| compound | case | functional | remark | result |
|---|---|---|---|---|
| amorphous SiO2 with a methylated surface, used as a model of SiOCH, having 2.8 Si-CH3 and 1.4 OH per square nanometer | reaction O-H* + Ru(acac)2(CO)2 → O-Ru(acac)(CO)2* + Hacac (Ru(acac)2(CO)2 = bis(acetylacetonato)dicarbonylruthenium) at a full inhibitor layer of bis(dimethylamino)dimethylsilane (bound by SiMe2(NMe2)2 + H* → SiC4H12N* + C2H7N; 0.7 per nm²), 1.45 nm² cell, gas at 10 Pa | transition-state theory on r2SCAN+rVV10 | not checked against measurements; one patch of a glass that a learned potential made; the slab may have a lower form; with estimated vibrations | Arrhenius desorption energy E_des of the gaseous product, T = 250 °C 1.14 eV; log10(A_des / s⁻¹) for the gaseous product at 250 °C 18.8; log10 of the first-order rate constant for desorption of the gaseous product in s⁻¹ at 250 °C 7.9 |
| amorphous HfO2 film surface with an areal OH density of 6.7/nm² | reaction O-H* + InMe3 → O-InMe2* + CH4 (InMe3 = trimethylindium), 1.19 nm² cell, gas at 10 Pa | transition-state theory on r2SCAN+rVV10 | not checked against measurements; one patch of a glass that a learned potential made | Arrhenius desorption energy E_des of the gaseous product, T = 250 °C 0.01 eV; log10(A_des / s⁻¹) for the gaseous product at 250 °C 12.9; log10 of the first-order rate constant for desorption of the gaseous product in s⁻¹ at 250 °C 12.8 |
| (0001) surface of β-Si3N4 with 6.0 OH and 6.0 NH groups per square nanometre | reaction O-H* + HfCp2Cl2 → O-Hf(C5H5)2Cl* + HCl (HfCp2Cl2 = dichlorobis(cyclopentadienyl)hafnium), 1.50 nm² cell, gas at 10 Pa | transition-state theory on r2SCAN+rVV10 | not checked against measurements; the slab has a lower form | Arrhenius desorption energy E_des of the gaseous product, T = 250 °C 0.29 eV; log10(A_des / s⁻¹) for the gaseous product at 250 °C 15.1; log10 of the first-order rate constant for desorption of the gaseous product in s⁻¹ at 250 °C 12.3 |
| amorphous Al2O3 film surface with an areal OH density of 7.2/nm² | reaction [C2H5S2]* + MoO2Cl2 → Cl* + [C2H5S2]MoO2Cl at a full inhibitor layer of 1,2-ethanedithiol (bound by ethanedithiol + OH* → C2H5S2* + H2O; 2.7 per nm²), 1.11 nm² cell, gas at 10 Pa | transition-state theory on ωB97M-V//r2SCAN+rVV10 | not checked against measurements; in the adsorbed product the ligand only bridges to the surface; one patch of a glass that a learned potential made; the separated products may be too high; the slab has a lower form; with estimated vibrations | Arrhenius desorption energy E_des of the gaseous product, T = 400 °C 1.22 eV; log10 of the first-order rate constant for desorption of the gaseous product in s⁻¹ at 400 °C 10.9 |